Calculated properties

Task: estimate the DFT-PBEsol result for CrCuTe4 (P2/m) (-1.5% biaxial strain in the (100) plane).
Answer: cell volume per atom 24.1 Å^3/atom